Computed values

formula  symmetry  case  method  remark  result
PdPt3Si4  Amm2  ε_[010] = +1%, uniaxial  MACE-MPA-0 (machine-learned potential)  -  volume per atom 14.4 Å^3/atom
Ba3ZrTi2O9  Pmm2  -  r²SCAN  -  electron effective mass m* 0.81 mₑ
InSb3Se2Te4  Pm  -  r²SCAN  doubtful: the gap is so narrow that the bands may be crossed or inverted  computed smallest valence-to-conduction band gap at the same k-point 0.628 eV
Li2Ag4ZnPb  R-3m  under biaxial strain of -3.6% in the (0001) plane, other dimensions fixed  PET-OMat-S (machine-learned potential)  -  E_strain 22.09 meV per atom; mean biaxial stress (tension positive) -5.990 GPa
LaSc2FeO6  R3  -  PET-OMat-S (machine-learned potential)  -  G_VRH 59.68 GPa; aggregate Young's modulus Y (VRH) 157.4 GPa; elastic tensor component C11 256.3 GPa; elastic tensor component C12 129.2 GPa; elastic tensor component C13 92.63 GPa; elastic tensor component C33 190.3 GPa
YFe3GaBi  P-6m2  -  PBEsol  -  a 5.394 Å; cell parameter along the c axis 4.064 Å; crystallographic density Dx 8.678 g/cm³; avg. NN distance rNN 2.591 Å; distance from yttrium to the closest atom in its first coordination shell 3.114 Å; maximum first-shell Y–neighbour separation r_max 3.380 Å
Fe3CoNi8  Pmmm  -3.6% biaxial strain in the (001) plane  PW91  -  magnetic moment 1.26 μB per atom
Sr4Co3ReO12  P4/mmm  -  r²SCAN  -  magnetic moment 0.11 μB per atom
MgScS2I  I-4m2  -  LDA  -  ΔHf -1.67 eV atom⁻¹
Cu2InGaO4  P-3m1  -  PBE  -  lowest q = 0 optical phonon frequency ν_opt (minus sign if imaginary) 42.94 cm-1
Cd4Zn2S3Se3  P3m1  -  PBEsol  -  lowest q = 0 optical phonon frequency ν_opt (minus sign if imaginary) 24.02 cm-1
Ba2SrHf3O9  P-3m1  -  PBE  -  ΔHf -3.38 eV atom⁻¹
Ba2SnPbO6  P4/mmm  at 2.5 GPa  PBEsol  -  a 4.187 Å; cell parameter along the c axis 8.383 Å; crystallographic density Dx 7.870 g/cm³; avg. NN distance rNN 2.242 Å
CuSbPCl  P3m1  (0001) plane strained biaxially by -1.5%  LDA  -  computed band gap 0.38 eV
BaSrSbCl  P4/mmm  -  PET-OMat-S (machine-learned potential)  -  volume per atom 37.8 Å^3/atom
InCu7O4  C2/m  +1% uniaxial strain along [001]  PBE  -  volume per atom 14.7 Å^3/atom